Computed values

We ran r²SCAN+rVV10 on an orthorhombic PdSi(101)/cubic CaO(100) junction (remark: this method failed a lab check: work of separation) and found that its work of separation is 0.973 J/m².

We ran r²SCAN+rVV10 with HSE06 band edges on 1L-ZrSeS/1L-PtSTe (remark: unreliable, as it has next to no gap; this method failed a lab check: barrier for holes) and found that its valence band discontinuity ΔEv (positive if higher in PtSTe) is 1.06 eV.

When a CaCu5-type ThIr₅(101̄0)/trigonal Ge₂Sb₂Te₅(0001) junction is calculated with r²SCAN+rVV10 (remark: this method failed a lab check: work of separation), the work of separation is 2.11 J/m².

When P-4m2 AlInP2(100) [zincblende (110)] on Fm-3m MgO(100) is calculated with r²SCAN+rVV10 with HSE06 band edges, the valence band discontinuity ΔEv (positive if higher in AlInP₂) is 2.75 eV and the conduction band discontinuity ΔEc (positive if higher in AlInP₂) is -1.75 eV.

When cubic CoAl(110) on a hexagonal K₃P(101̄0) substrate is calculated with r²SCAN+rVV10 with HSE06 band edges (remark: this method failed a lab check: a barrier's change between two metals on one substrate), the Schottky barrier height for electrons is 0.473 eV and the Schottky barrier height for holes is 0.400 eV.

When Pnma Ni2Si(001) on P63/mcm Mn5Ge3(10-10) is calculated with r²SCAN+rVV10, the work of separation is 2.92 J/m², the shortest nearest-neighbor distance across the interface is 2.33 Å and the work function difference (Ni₂Si minus Mn₅Ge₃) is 0.0147 eV.

When Pnma BaI2(100) on Fd-3m Si(100) is calculated with r²SCAN+rVV10, the work of separation is 0.749 J/m², the shortest nearest-neighbor distance across the interface is 2.68 Å and the interface dipole potential step ΔV is -0.525 eV.

When a cubic MgSe(100)/cubic InP(110) junction, fit 2 is calculated with r²SCAN+rVV10, the work of separation is 0.357 J/m², the shortest nearest-neighbor distance across the interface is 2.64 Å and the interface dipole potential step ΔV is -0.810 eV.